Calculated properties

Task: estimate the DFT-r2SCAN result for TbCl₂F in C2/c.
Answer: terbium 5d occupation number per atom 1.2, Tb 5d-band center vs. VBM (occupied states) -2.81 eV, chlorine 3p occupation number per atom 5.4, Cl 3p-band center vs. VBM (occupied states) -1.47 eV, fluorine 2p occupation number per atom 5.5 and F 2p-band center vs. VBM (occupied states) -3.59 eV

Q: What does DFT-r2SCAN give for Ca₃N₂ in C2/m?
A: The nitrogen 2p occupation number per atom is 4.9 and the N 2p-band center vs. VBM (occupied states) is -0.86 eV.

Task: estimate the DFT-r2SCAN result for Zr₆VZn₅ in Cmmm.
Answer: zirconium 4d occupation number per atom 3.5, occupied Zr 4d band center relative to the Fermi level -1.65 eV, vanadium 3d occupation number per atom 3.8, occupied V 3d band center relative to the Fermi level -1.69 eV, zinc 3d occupation number per atom 9.9 and occupied Zn 3d band center relative to the Fermi level -7.19 eV

Q: What does r2SCAN+rVV10 give for HgRe₂O₈ in P3̄?
A: The mercury 5d occupation number per atom is 9.9, the Hg 5d-band center vs. VBM (occupied states) is -4.17 eV, the rhenium 5d occupation number per atom is 3.9, the Re 5d-band center vs. VBM (occupied states) is -4.28 eV, the oxygen 2p occupation number per atom is 4.7 and the O 2p-band center vs. VBM (occupied states) is -2.21 eV.